Simulation summary

| compound | space group | functional | mixing energy relative to CdSiPAs and CdGePAs in the Cc structure [meV/atom] |
|---|---|---|---|
| Cd4Si3GeP4As4 | P1 | HSE06 hybrid DFT | 0.911 |